First-principles data

DFT (r2SCAN) predicts that SrYGa4 (I-4m2) has a lowest zone-center optical phonon frequency (negative if imaginary) of 61.59 1/cm.
DFT (r2SCAN) predicts that Ta2NbC3 (Amm2) has a cell volume per atom of 11.5 A^3/atom.
MACE-MPA-0 (machine-learned potential) gives hexagonal Mn3Ge (-2.25% uniaxial deformation along [0001]) a lowest zone-center optical phonon frequency (negative if imaginary) of 84.65 1/cm.
PET-OMat-S (machine-learned potential) gives monoclinic TaTiC (Cm, monoclinic) a bulk modulus B0 of 211 GPa.
r2SCAN0 predicts that orthorhombic GaAl3P3As (Pmm2, orthorhombic) has a theoretical Eg of 2.92 eV.
WC gives CsRbLi2Br3Cl (Amm2) (remark: doubtful: it includes the strain energy of another functional's geometry) a heat of formation of -1.80 eV atom⁻¹.
SevenNet-l3i5 (machine-learned potential) predicts that monoclinic LaSc5O9 (Cm, monoclinic) (-2.4% [010] uniaxial strain, lateral dimensions fixed) has an E(ε) − E(0) of 5.927 meV/atom and an axial stress under uniaxial loading (tensile positive) of -6.602 GPa.
DFT (LDA) gives SrCaPb2TeSe3 (Pm) a harmonic mean of the directional hole effective masses of 0.258 m0.
PET-MAD-S 1.6+D3(BJ) (machine-learned potential) predicts that monoclinic Ga4B2N4AsP (Cm, monoclinic) has a heat of formation of -0.47 eV atom⁻¹.
DFT (r2SCAN) gives cubic PbNbO3 (Pm-3m, cubic) (using the BaNbO3 cell parameters) a N(E) within ~0.2 eV of EF of 0.409 states/eV per atom.
DFT (r2SCAN) gives trigonal In2Al2PSb3 (P3m1, trigonal) a heat of formation of -0.27 eV atom⁻¹.
DD-r2SCANH gives rhombohedral SrMg2P2O8 (R-3, rhombohedral) a theoretical smallest direct gap of 9.722 eV.